Simulation summary

ZnO (space group P63mc) with 1.39% B occupancy of the Zn sites (5.9×10²⁰ B atoms per cm³), periodic neutral impurities, r2SCAN lattice of the undoped host, spin-orbit coupling neglected by LAK on r2SCAN geometries (remark: not checked against measurements) -> VBM shift upon doping, with host-core alignment -0.030 eV, retained spectral weight at the valence band maximum (VBM) 93 %, B character of the VBM 0.0 %, EC(doped) − EC(undoped) with the host cores aligned -0.047 eV, retained spectral weight at the conduction band minimum (CBM) 98 %, B contribution to the conduction band minimum 0.4 %